Computed values

crystal & functional & stretched Nb-H bond length in the TS geometry (bond breaking) [angstrom] & imaginary frequency of the transition state (magnitude, rigid slab) [cm⁻¹] & net adsorbate charge at the transition state from Bader analysis [e] & change in forward activation energy on including zero-point energy [eV] \\
\hline
the reaction NbH2Cp2* → NbHCp2* + H* on Si-terminated NbSi2(10-12) & rev-vdW-DF2 & 2.60 & 512 & 0.00 & -0.07 \\